Simulation summary

We ran rev-vdW-DF2//r²SCAN+rVV10 on the etch step *MoF4 + *F → MoF5(g) (the Mo is an adatom, and takes F from the terrace) on Mo(110) with 0.9 F per nm² on its terrace (1.12 nm² cell) (remark: not checked against measurements; the open-shell product is less sure) and found that its E_rxn to the isolated products is 4.65 eV, its product desorption energy is 3.72 eV and its negative of the adsorption energy of the gaseous product in its most stable adsorbed form found is 3.99 eV. We ran r²SCAN+rVV10 on the band of the Ru-C stretch of CH bonded to two C and Ru (mixed with the motion of the slab's own bonds; Ru-Si stretch of Si bonded to Ru and four Si; the lower in wavenumber of 2 such; one mode per cell) at the reacting site after the step Si-H* + RuCp2 → Si-Ru(C5H5)* + CpH on H-terminated Si(100)-(2×1) (one H per dimer atom) (1.2 nm² surface cell) (remark: the product may have lower forms) and found that its mean length of the bonds involved in the stretch is 2.221 angstrom and its Cartesian spring constant between the bonded atoms along the internuclear axis is 4.9 eV/Å².